Calculated properties

| formula | symmetry | system | experiment | method | remark | result |
|---|---|---|---|---|---|---|
| In5AlP6 | Pmm2, orthorhombic | - | - | WC | - | computed widest gap near the Fermi level 0.778 eV; computed gap between filled and empty levels 0.778 eV |
| Cu2FeSiSe4 | Fmm2 | - | - | DFT-HSE06 | - | computed widest gap near the Fermi level 1.827 eV; computed gap between filled and empty levels 1.827 eV; largest spin moment on one atom 3.457 μB |
| Sc5NCl8 | C2/m, monoclinic | - | - | DFT-PBEsol | - | computed widest gap near the Fermi level 2.757 eV; computed gap between filled and empty levels 0.000 eV |
| LiNbO2 | P63/mmc | - | - | evGW@r²SCAN | - | computed widest gap near the Fermi level 2.747 eV; computed gap between filled and empty levels 2.747 eV |
| ZrSiO4 | I41/amd | Rh substituting for Zr, 1 in 6 | undoped ZrSiO4 (body-centred tetragonal, I41/amd): band gap = 6.5 eV (approximate experimental value) | DFT-PBEsol | doubtful: the moment doesn't fit the electron count, so bands are partly filled on this k-mesh | computed widest gap near the Fermi level 1.829 eV; computed gap between filled and empty levels 0.000 eV |
| CsB2TaO6 | Pmn21, orthorhombic | substitutional S impurity at the O site (site 1 of 4), 1 in 24 | - | SCAN0 | - | computed widest gap near the Fermi level 4.825 eV; computed gap between filled and empty levels 4.825 eV |
| BaAuSb | P63/mmc, hexagonal | neutral Au antisite on the Sb site, 24-atom cell | - | r²SCAN0 | doubtful | computed widest gap near the Fermi level 0.659 eV; computed gap between filled and empty levels 0.659 eV |
| Cd8S5SeTe2 | Pmm2, orthorhombic | substitutional P impurity at the Te site, 1 in 4 | - | DFT-r2SCAN | doubtful: the moment doesn't fit the electron count, so bands are partly filled on this k-mesh | computed widest gap near the Fermi level 0.677 eV; computed gap between filled and empty levels 0.000 eV |
| Cu2CdSiS2Se2 | C2, monoclinic | substitutional Zn impurity at the Cd site, 1 in 4 | - | DD-r²SCANH | - | computed widest gap near the Fermi level 2.012 eV; computed gap between filled and empty levels 2.012 eV |
| InSn2Br5 | Fmmm | - | - | DFT-HSE06 | - | computed widest gap near the Fermi level 3.003 eV; computed gap between filled and empty levels 3.003 eV |
| cristobalite SiO2 | P41212, tetragonal | neutral Si self-interstitial, 24-atom cell | undoped SiO2 (amorphous): band gap = 8.9 eV (approximate) | DFT-r2SCAN | - | computed widest gap near the Fermi level 2.779 eV; computed gap between filled and empty levels 1.598 eV |
| CdB2GeO6 | R-3, rhombohedral | - | - | DFT-HSE06 | - | computed widest gap near the Fermi level 5.431 eV; computed gap between filled and empty levels 5.431 eV |
| ordered Ga0.25Al0.75Sb | Pmm2, orthorhombic | - | - | DFT-HSE06 | - | computed widest gap near the Fermi level 1.380 eV; computed gap between filled and empty levels 1.380 eV |
| Rb2Ag2HfS4 | C222 | Nb substituting for Hf, 1 in 4 | - | DFT-HSE06 | - | computed widest gap near the Fermi level 1.743 eV; computed gap between filled and empty levels 0.959 eV; net spin moment of the cell 1 μB; largest spin moment on one atom 0.609 μB |
| Rb2GeCl4Br2 | I4/mmm, tetragonal | - | - | DD-r²SCANH | doubtful | computed widest gap near the Fermi level 4.181 eV |
| In2AlAs3 | P21 | Fe substituting for Al, 1 in 4 | - | DD-r²SCANH | - | computed widest gap near the Fermi level 0.769 eV; computed gap between filled and empty levels 0.769 eV; net spin moment of the cell 5 μB; largest spin moment on one atom 3.717 μB |